When the H_i defect in ZnPdF6 (#148) is calculated with r2SCAN with HSE06 band edges, the no. of unpaired electrons for defect charge +1 is 0.00, the no. of unpaired electrons for defect charge 0 is 1 and the no. of unpaired electrons for defect charge -1 is 2.
When the (10-10) surface of CaCu5-type LaCo5 (P6/mmm) (ending in Co over 2 Co and, on the other side, ending in LaCo over Co) is calculated with r²SCAN, the surface energy averaged over both terminations is 1.51 J/m2 and the tensile surface stress averaged over both faces and all in-plane directions is 2.0 N/m.
When Al on Ti's site in Ti3W(PO4)6 (R3) (site 3a at 0 0 0) is calculated with r2SCAN with HSE06 band edges (remark: further charges may be stable), the zero-phonon transition energy for electron capture by the q = 0 defect is 2.70 eV, the relaxation energy for electron capture in charge state 0 is 1.16 eV, the average phonon energy for electron capture in charge state 0 is 91 meV, the lower bound on the electron–phonon coupling strength (Huang–Rhys S) for electron capture at defect charge 0 is 12.8, the configuration-coordinate crossing-point barrier for electron capture by the 0 charge state is 0.51 eV and the luminescence band maximum for radiative capture of an electron by the defect with charge 0 is 1.54 eV.
When the NiUSe3 (101) surface (#62) (2 Se termination above U) is calculated with r²SCAN, the displacement of surface selenium atoms away from the middle of the slab is 0.03 Å.
We ran HSE on the (010) surface of epsilon-VO(PO4) (Cc) (ending in half a plane of O over V, from the bulk band edges) and found that its VBM depth below vacuum is 9.67 eV.
We ran r²SCAN on a dilute Mn impurity in ScSbSe (#129) (remark: it replaces Sc; with a chemical potential of -2.24 eV for the replaced atom) and found that its enthalpy of dissolution of the solute from its elemental form is -0.10 eV.
When the C8H8BF2LiN2O4 (110) surface (#11) (F termination above H (out of CH2), BO (out of BOF), F (out of NF), C, H, COH (out of COH3), CO (out of COH) and C2H, from the bulk band edges) is calculated with HSE, the electron affinity is 3.29 eV.
When the In3Se2S2 (100) surface (#12) (S termination above In) is calculated with r2SCAN+rVV10, the displacement of surface sulfur atoms away from the middle of the slab is 0.00 Å.
When a dilute Mn impurity in NbPd2 (#71) is calculated with r²SCAN (remark: it replaces Nb; with a chemical potential of -0.39 eV for the replaced atom), the enthalpy of dissolution of the solute from its elemental form is 0.10 eV.
When the Ag2BiS3 (-121) surface (#2) (S (out of 3 S) termination above 3 S) is calculated with r²SCAN, the work function Φ is 5.21 eV.
When the V_Au defect in Y3Au3Bi4 (#220) (in the growth that favours it most) is calculated with r2SCAN+rVV10 with HSE06 band edges, the ΔEf(q = 0) with the Fermi energy at the VBM is 0.93 eV and the ΔEf(q = -1) with the Fermi energy at the VBM is 0.94 eV.
When the Mg_Ca defect in calcium magnesium silicide (#62) (in the growth that favours it most) is calculated with r2SCAN with HSE06 band edges, the ΔEf(q = 0) with the Fermi energy at the VBM is 0.33 eV.